Calculations on the initial uptake of tricarbonyl(cycloheptatriene)molybdenum after the inhibitor (dimethylamino)trimethylsilane (100 Pa; a layer with a one-molecule gap in each cell wherever it stays) on adsorbate-free TiN(100) paired with non-crystalline Al₂O₃ bearing 7.2 OH per square nanometre (partial pressure of the precursor: 10 Pa) with transition-state theory on optB88-vdW//r2SCAN+rVV10 (no better than guessing on published processes) (remark: r2SCAN+rVV10 missed its lab check on sticking probabilities; first steps on ideal surfaces, not a film's selectivity; one patch of a glass that a learned potential made; the slab has a lower form; this approach missed its lab check on selectivity) yield a log10 of the uptake rate on TiN(100) over that on Al2O3 (150 °C) of 12.4.